* In₅AsSb₄ (112̄0) [R3̄m, rhombohedral], 8.4 Å film: DFT (r2SCAN) density of states within about 0.2 eV of the Fermi energy 0.531 states/eV per atom
* Ru₅Ir (101̄0) [P6̄2m, hexagonal], 4.0 Å film: DFT (r2SCAN) (remark: doubtful) density of states within about 0.2 eV of the Fermi energy 1.462 states/eV per atom
* La2Ag2O5 [C2/m], (100) surface, 12.3 Å film: hybrid DFT (HSE06) density of states within about 0.2 eV of the Fermi energy 0.201 states/eV per atom
* SrSb₂ (010) [P2₁/m, monoclinic], 10.8 Å film: DFT (PBEsol) density of states within about 0.2 eV of the Fermi energy 0.680 states/eV per atom
* Pd₂Ni₆N (111) [Fm3̄m, cubic], 16.9 Å film: DFT-LDA density of states within about 0.2 eV of the Fermi energy 1.362 states/eV per atom
* Hf₂FeCu (110) [P4/mmm, tetragonal], 8.8 Å film: DFT (PBEsol) density of states within about 0.2 eV of the Fermi energy 0.795 states/eV per atom, highest spin magnetic moment among all atomic sites 0.000 Bohr magnetons
* Ca₄Pt₃Ag [R3̄m, rhombohedral]: DFT (PBEsol) density of states within about 0.2 eV of the Fermi energy 0.262 states/eV per atom, VRH shear modulus G 30.27 GPa, modulus of elasticity (Hill average) 79.43 GPa, elastic stiffness coefficient c11 114.1 GPa, elastic stiffness coefficient c12 52.03 GPa, elastic stiffness coefficient c13 45.22 GPa
* BaIn₂Ga₂ [I4/mmm, tetragonal]: r²SCAN+D3(BJ) density of states within about 0.2 eV of the Fermi energy 0.219 states/eV per atom
* Rh₂ZnIn₅ (001) [P4₂/m, tetragonal], 3.6 Å film: DFT (PBEsol) density of states within about 0.2 eV of the Fermi energy 0.715 states/eV per atom
* Nb₂O₃ (110) [C2/c, monoclinic], 8.8 Å film: r²SCAN+D3(BJ)-ATM density of states within about 0.2 eV of the Fermi energy 0.339 states/eV per atom
* YbPb [P4/mmm]: DFT (r2SCAN) (remark: doubtful) density of states within about 0.2 eV of the Fermi energy 1.105 states/eV per atom, average vF 3.613 10⁵ m/s
* Ti₂Fe (110) [I4/mmm, tetragonal], 6.3 Å film: DFT-LDA density of states within about 0.2 eV of the Fermi energy 0.956 states/eV per atom